DFT results

r2SCAN + SOC gives SrNi₂Sb₂ in I4/mmm (DFT-r2SCAN optimised crystal structure) a ballistic conductance per unit area across the (001) plane of 0.544 ×10¹⁵ S/m², a ballistic conductance per unit area across the (100) plane of 0.495 ×10¹⁵ S/m², a ballistic conductance per unit area across the (110) plane of 0.484 ×10¹⁵ S/m², a ballistic conductance per unit area across the (101) plane of 0.511 ×10¹⁵ S/m² and a ballistic conductance per unit area across the (111) plane of 0.495 ×10¹⁵ S/m².